First-principles data

## Zr2Mo2CN (#10)
HSE06 results
formation energy: -0.7 eV per atom

## Ca3CuAl3Ge2 (#189)
r2SCAN results
formation energy: -0.5 eV per atom

## ZrRh2Ga (#139)
PBEsol results
formation energy: -0.9 eV per atom

## BaAgAl6 (P4/mmm)
HSE06 results
remark: doubtful: it includes the strain energy of another functional's geometry
formation energy: -0.2 eV per atom